At the CCSD(T)//ωB97X-D3(BJ) level, dissociative electron attachment to gas-phase C2H5I yielding H⁻ and CH2ICH2 (parent molecule: iodoethane) (remark: not checked against measurements) shows a thermochemical threshold energy at 0 K of 3.36 eV. At the LAK on r2SCAN geometries level, an O atom (bonded to 1 In and 2 Ga; 2.68 Å from the defect) at interstitial H (charge +1; as a hydroxyl; nearest metals Zn at 2.4 Å, In at 2.6 Å, In at 2.6 Å, Ga at 2.9 Å and Ga at 3.0 Å) in amorphous In-Ga-Zn oxide (In:Ga:Zn = 1:2:1) (remark: such values missed their lab check; a learned potential made the glass) shows a quadrupole coupling C_Q of ¹⁷O of 5.13 MHz. At the ωB97M-V//ωB97X-D3(BJ) level, formation of the SH⁻ fragment ion from gas-phase GeH3(SH)⁻ by neutral loss of GeH3 (remark: not checked against measurements; the ion is at best metastable) shows a dissociation energy at 0 K of 0.88 eV. At the ωB97M-V//ωB97X-D3(BJ) level, gaseous W(C6H6)2⁺ (cation of: bis(benzene)tungsten) shows a ground-state spin multiplicity of 2. According to r2SCAN+rVV10, Sb_B–V_N complex in free-standing monolayer h-BN (remark: depends on the cell's size; not checked against measurements) has a binding energy (positive if they attract) (between neutral defects) of 3.55 eV. According to RPBE//rev-vdW-DF2, the dissociation of adsorbed NH2NH into adsorbed NHNH and H on Ru(10-15) (remark: not checked against measurements) has a reaction energy (each species adsorbed separately) of -0.30 eV. At the r2SCAN on HSE06 geometries level, a defect pair of a substitutional Ge impurity at the Si site and H in an interstitial position in 4H-SiC (4H polytype, charge 0, spin 1/2, on the quasi-cubic site of Si, about Cs symmetry, nucleus: C with 4 Si at 1.88 to 1.90 Å, 2.3 Å from the atom with the most spin) (remark: this charge is never the stable one; in a test radical the isotropic part was over 25% off the all-electron value) shows an isotropic ¹³C hyperfine coupling a of 20.4 MHz and an axial ¹³C hyperfine coupling b (A∥ = a + 2b) of 4.99 MHz. According to transition-state theory on r2SCAN+rVV10, the reaction Hf(NMe2)4 → Hf(NMe2)3* + NMe2* (Hf(NMe2)4 = tetrakis(dimethylamido)hafnium) at a full inhibitor layer of trichloro(propyl)silane (bound by Si(nPr)Cl3 → SiC3H7Cl2* + Cl*; 2.0 per nm²) on clean copper (111) surface (1.48 nm² supercell, gas pressure 10 Pa) (remark: not checked against measurements; the inhibitors move aside, over an unknown barrier; the product can fall back, so it assumes a further step that takes 1 s; with estimated vibrations) has a log10 of the net rate per site in s⁻¹, ignoring competing reactions (150 °C) of -13.0, a log10 of the net rate per site in s⁻¹, ignoring competing reactions (250 °C) of -14.1 and a log10 of the net rate per site in s⁻¹, ignoring competing reactions (350 °C) of -14.8. At the r2SCAN meta-GGA level, β-phase Ga2O3 (C2/m) at a doping level of 1.6×10²¹ cm⁻³ (Br substituting for 2.78% of the O atoms) (periodic array of neutral dopants, site beside 3 Ga (1 of them tetrahedral), at the undoped r2SCAN lattice, no spin-orbit coupling) (remark: not checked against measurements; forms that distort the whole host were lower) shows a Fermi level above the conduction band edge (undoped host with as many electrons in jellium) of 1.364 eV. According to rev-vdW-DF2, SiClOC(CH3)(CHC(CH3)(O)) on the Co/Si termination of CoSi2(110) (remark: this method missed its lab check) has a formation energy (against CH4(g), H2O(g), SiH4(g), HCl(g) and H2(g)) of 2.00 eV. According to RPBE on rev-vdW-DF2 geometries, one Mg atom on suspended single-layer 1H-NbS2 with two vertically aligned S vacancies, one per face (remark: the same calculation in r2SCAN+rVV10 missed its lab check) has a binding energy (at its deepest site, against the free atom, positive if bound) of 2.19 eV, an energy relative to the free atom (at the transition state for passing through) of -0.41 eV, an energy relative to an adatom on the pristine sheet (at its deepest site) of 0.24 eV and an energy relative to an adatom on the pristine sheet (at the transition state for passing through) of 2.02 eV. According to HSE06 on r2SCAN geometries, an In atom (bonded to 5 O; 3.56 Å from the defect) at an O vacancy holding two H (charge +2; as one H on metal and a hydroxyl; the missing O was bonded to 3 In; nearest metals In at 2.1 Å, In at 2.2 Å, In at 2.9 Å, Zn at 3.5 Å and In at 3.6 Å) in In-Zn-O in the amorphous phase (In:Zn at. ratio 1:5) (remark: such values missed their lab check, which had only other elements; a learned potential made the glass; the sign means little, as η is near 1) has a quadrupole coupling C_Q of ¹¹⁵In of -163 MHz. According to r2SCAN+rVV10, the band of the torsion of OH bonded to Si (one mode per cell) at the reacting site after the step O-H* + HfCl4 → O-HfCl3* + HCl on SiO2(101) (α-cristobalite, 4.9 single silanols/nm²) (supercell cross-section 1.6 nm²) (remark: not checked against measurements; the product may have lower forms) has an infrared intensity (per cell, field normal to the surface) of 3.5 km/mol. At the DFT (PBEsol) level, polar orthorhombic (Pca21) Hf0.5Zr0.5O2 ((111) film at +2% biaxial strain, one quasi-random Hf16Zr16O64 cell, uniform polarization reversal with oxygen crossing the cation planes, through Pbcm) (remark: the same calculation in r2SCAN+rVV10 missed its lab check; real films switch at far lower fields) shows an intrinsic coercive field from the path's steepest slope (forward) of 16.5 MV/cm and an intrinsic coercive field from the path's steepest slope (backward) of 16.6 MV/cm. According to RPBE ΔSCF on r2SCAN+rVV10 geometries, an N atom (bonded to 2 C and Si; one of 2 alike) of intact adsorbed SiH(NMe2)3 on clean NiSi(010) slab (Miller indices referred to the Pnma cell with b shortest) (at a coverage of 0.89/nm²) (remark: not checked against measurements; the thin slab distorts; the surface is metastable, as it has a lower form; at best metastable, as a reacted form is lower; the hole is probably overscreened in this small cell) has a core-level N 1s binding-energy shift (relative to N bonded to 2 C and Si in gaseous SiH(NMe2)3, after adding the adsorbate-free surface's work function) of -0.32 eV. At the r2SCAN meta-GGA level, an In atom (neighbours O at 2.10, 2.11, 2.14 and 2.14 Å; nearest metal In at 2.93 Å; 1.91 Å from the defect) at an O vacancy (charge +1; the missing O was bonded to 2 In and 1 Zn; nearest metals In at 1.9 Å, In at 1.9 Å, Zn at 2.9 Å, Zn at 3.4 Å and Ga at 3.6 Å) in amorphous InGaZnO4 (a-InGaZnO4) (remark: not checked against measurements; a learned potential made the glass; this method's Ga and In couplings were 30 to 70% too small in two measured radicals; the isotropic part lacks core polarization; this form is never the stable one in HSE06) shows an isotropic ¹¹⁵In hyperfine coupling of 1067 MHz, a principal ¹¹⁵In hyperfine value (smallest in size) of 981 MHz, a principal ¹¹⁵In hyperfine value (middle in size) of 983 MHz and a principal ¹¹⁵In hyperfine value (largest in size) of 1236 MHz.